Computed values

formula	symmetry	case	functional	heat of formation [eV atom⁻¹]	lab value
buetschliite (K2Ca(CO3)2)	-	-	GGA-PBE	-2.02	-
IrPTe	Pmn21	-	r2SCAN+D4	-0.56	-
NaSbO3	Im-3	-	r²SCAN	-1.73	-
Cs-Au-Bi compound Cs5Au2Bi	C2/m	spin polarisation off	GGA-PBE	-0.32	-
CaPSe3	P21/c	-	GGA-PBE	-0.90	-
Y3Ni2PtAl3	P-62m	-	r²SCAN	-0.77	-
Na-Hg-Cd compound Na2HgCd	F-43m	-	r²SCAN	-0.18	-
Ar2KRuF6	Fm-3m	-	r²SCAN	-1.90	-
hexagonal CuS	-	-	GGA-PBEsol	-0.23	formation enthalpy -53.1 kJ/mol (covellite, 298.15 K)
lithium nickel fluoride LiNiF4	P21/c	-	r²SCAN	-2.40	-
potassium cadmium hafnium fluoride KCdHfF7	Cmcm	-	r2SCAN+rVV10	-3.46	-
TlGaSb2O8	Imm2	-	r2SCAN+rVV10	-1.52	-